r²SCAN+rVV10 gives TiO₂ (anatase, 16 f.u.) with 1 of the Ti sites occupied by Zn and 1 of the O sites vacant (lowest in energy of the configurations tested, no applied stress, space group Pm) (remark: not checked against measurements) a mean bond length of Ti of 1.932 Å, a shortest bond of Ti of 1.784 Å, an effective coordination number of Ti of 5.7, a largest displacement of Ti from its ideal site of 0.22 Å, a mean bond length of Zn of 2.023 Å and a shortest bond of Zn of 1.937 Å.
r2SCAN gives an O atom (bonded to 2 In, 1 Ga and 1 Zn; 2.90 Å from the defect) at an O vacancy (charge 0; the missing O was bonded to 1 In, 1 Ga and 2 Zn; nearest metals Ga at 1.5 Å, In at 1.9 Å, Zn at 2.4 Å, Zn at 2.5 Å and Zn at 3.6 Å) in amorphous InGaZnO4 of low density (5.24 g/cm³) (remark: not checked against measurements; a learned potential made the glass; with the core hole its sign may differ) an initial-state O 1s binding-energy shift (relative to its element's mean in the defect-free film) of 0.61 eV and an initial-state O 1s binding-energy shift (relative to the same atom without the defect) of 0.00 eV.
PBE0-D3(BJ) on r²SCAN+rVV10 geometries predicts that the reaction Si-OH + HF → Si-F + H2O of one molecule with one Si-OH bond in amorphous SiO2 with one OH group to six Si (modelled as Si36O75H6) (at the bond with the lowest transition state found) (remark: barely checked against measurements; the glass is a bond-switching model; probably about 0.2 eV too low, to judge by coupled cluster on molecules) has an activation barrier (from the molecule's lowest state beside the bond) of 0.97 eV.
RPBE//rev-vdW-DF2 gives CH₃C(C)C* dissociation into CH₃CC* and C* on Ir(111) (remark: not checked against measurements) a reaction energy (each species adsorbed separately) of 0.11 eV.
LAK ΔSCF on r²SCAN geometries gives a Zn atom (with a share of the trapped electrons; neighbours O at 1.98, 2.02 and 2.10 Å; nearest metal Ga at 2.47 Å; 1.61 Å from the defect) at an O vacancy holding one H (charge -1; as H on metal; the missing O was bonded to 1 Ga and 3 Zn; nearest metals Ga at 1.6 Å, Zn at 1.6 Å, Ga at 2.0 Å, Ga at 3.2 Å and Ga at 3.3 Å) in amorphous In-Ga-Zn oxide (In:Ga:Zn = 1:3:2) (remark: not checked against measurements; a learned potential made the glass; it may ionize in a larger cell; metals trap two of the electrons, and in HSE06 such forms are almost never as stable as charge +1; without the cell's charged background, about 0.2 eV higher per unit of positive charge) a core-level Zn 2p binding-energy shift (relative to its element's mean in the defect-free film) of -0.61 eV.
HSE06 gives an Al-for-Ga substitution (Al_Ga) in β-gallia [C2/m] (most stable geometry for each charge state) (remark: not checked against measurements) a relaxation volume (charge 0) of -3.5 Å³, a slope of the formation energy with tensile biaxial strain in the (001) plane (charge 0) of 59 meV/% and a slope of the formation energy with tensile strain under uniaxial stress along [100] (charge 0) of 12 meV/%.
harmonic transition-state theory on rev-vdW-DF2 predicts that the reaction Al(acac)(CH3)2* → Al(acac)(CH3)* + CH3* on Al/Ir-terminated IrAl(110) (acac: acetylacetonate) (remark: this method missed its lab check on barriers; a bond is so stretched that an adsorbate may be little more than its pieces) has a log10 of the forward rate constant in s⁻¹ (200 °C) of 11.4, a log10 of the forward rate constant in s⁻¹ (300 °C) of 11.8 and a log10 of the forward rate constant in s⁻¹ (400 °C) of 12.0.
LAK on r²SCAN geometries predicts that an O atom (bonded to 3 Ga; 3.37 Å from the defect) at an O vacancy (charge +2; the missing O was bonded to 3 Ga; nearest metals Ga at 2.0 Å, Ga at 2.1 Å, Ga at 2.5 Å, In at 3.0 Å and Ga at 3.3 Å) in a-InGaO (In:Ga = 1:5) (remark: such values missed their lab check; a learned potential made the glass) has a quadrupole coupling C_Q of ¹⁷O of 4.42 MHz.
r²SCAN+rVV10 predicts that RuCp2 adsorbed on bare TiN(100) (non-dissociative adsorption, θ = 0.86 nm⁻²) has a deformation energy of the surface of 0.03 eV, a deformation energy of the adsorbate of 0.00 eV, an interaction energy of the deformed adsorbate and surface of -0.77 eV and a nonlocal dispersion term of the adsorption energy of -0.48 eV.
r2SCAN predicts that a free-standing 4.97 nm thick (111) film of NiSi2 [Fm-3m] (48 atomic layers, both faces Si-terminated and cut 0.78 Å above the next Ni layer, 300 K, current along [10-1], by projection on atomic spheres) has a share of the ballistic conductance carried by surface states (over 75% of their weight within 5 Å of the surface) of 9 %.
r2SCAN predicts that elemental tantalum (Ta) [Im3̄m] ([111] tensile test at a constant confining pressure of 8 GPa, other stresses relaxed, stress and strain measured from the hydrostatically compressed state) has a true tensile stress (at 12.5% tensile strain) of 16.1 GPa, a true tensile stress (at 15% tensile strain) of 19.3 GPa, a true tensile stress (at 17.5% tensile strain) of 22.2 GPa and a true tensile stress (at 20% tensile strain) of 25.1 GPa.
r2SCAN predicts that F in an interstitial position complexed with F in an interstitial position (Fᵢ–Fᵢ) in 4H-carborundum (4H structure, net charge 0) (remark: such values missed their lab check) has an initial-state C 1s binding-energy shift from the perfect crystal (mean over 2 atoms 3.2 Å from the defect's centre) of 0.24 eV, an initial-state C 1s binding-energy shift from the perfect crystal (one atom 3.5 Å from the defect's centre) of -0.04 eV and an initial-state C 1s binding-energy shift from the perfect crystal (one atom 3.6 Å from the defect's centre) of 0.17 eV.